DFT (LDA) run on Pt4Co (I4/mmm), point defect Va_Pt⁰ (next to 12 Pt), supercell of 25 atoms finished: mean density of states in a window of roughly ±0.4 eV centred on EF = 1.327 states/eV per atom, spin polarization ratio near the Fermi energy = -18.85 %, net magnetic moment of the simulation cell (spin only) = 13.46 μ_B, max. atomic spin moment ms = 1.892 μ_B
DFT (PBEsol) run on Zr4SiC2 (Cmcm), point defect B_C, substituted fraction x = 1/8 (remark: doubtful: it relaxed to a cell whose proportions differ from the given one's by over 8%) finished: substitution energy E_sub = 0.93 eV
hybrid DFT (HSE06) run on BaTiRhP2 (I-4m2) finished: calculated VBM–CBM gap = 0.00 eV
hybrid DFT (HSE06) run on Ga3BN2P2(11-20) surface (P3m1), 5.0 Å thick film (remark: doubtful: it includes the strain energy of another functional's geometry) finished: surface energy γ = 0.69 J/m^2
PET-OMat-S (machine-learned potential) run on Sn4AlAg3Ca2 (C222), point defect Ge_Sn (site 3 of 3), substituted fraction x = 1/12 finished: substitution energy E_sub = -0.08 eV
DFT (r2SCAN) run on Sn6AuPdSb2(100) surface (C2), 17.4 Å thick film finished: mean NN distance = 2.797 Å, film thickness (nucleus to nucleus) = 15.35 Å, min. internuclear distance = 2.725 Å
hybrid DFT (HSE06) run on CuIrS2 (P21/m), neutral S vacancy (site 2 of 2), 32-atom cell, from the pure elements (remark: doubtful: it includes the strain energy of another functional's geometry) finished: ΔEf = 2.49 eV
DFT (PBEsol) run on Al5CuTa2 (P4/mmm), point defect Va_Al⁰ (next to 8 Al and 4 Ta), supercell of 32 atoms finished: mean density of states in a window of roughly ±0.4 eV centred on EF = 0.724 states/eV per atom
hybrid DFT (HSE06) run on Al5CuTi6 (Cmmm) finished: mean density of states in a window of roughly ±0.4 eV centred on EF = 0.631 states/eV per atom
DFT (r2SCAN) run on Ir2Mg2Sr, slab cut parallel to the (100) plane, approximately 11 Å thick, indexed in the ordered unit cell, with Co on the outermost Ir sites finished: calculated VBM–CBM gap = 0.00 eV
DFT (r2SCAN) run on Mg6Pt5Ag (P2/m), (001) surface, 20.5 Å film finished: mean density of states in a window of roughly ±0.2 eV centred on EF = 0.264 states/eV per atom
rMS-RPBEl run on Bi2ScS4Cl (C2/m) finished: calculated VBM–CBM gap = 1.98 eV